DFT results

crystal; space group; method; result
rhombohedral Ga7As3Sb4; R3; PET-MAD-S 1.6 (machine-learned potential); bulk modulus B_0 55 GPa
monoclinic Mg8TiSi3O16; Pm; r2SCAN; "strong-absorption onset (α = 10 μm⁻¹) 5.660 eV; reflectance at 589 nm 7.129 %; refractive index n (λ = 589 nm) 1.728; Im(ñ) at 589 nm 0.000; refractive index n (λ = 193 nm) 2.067; Im(ñ) at 193 nm 0.191"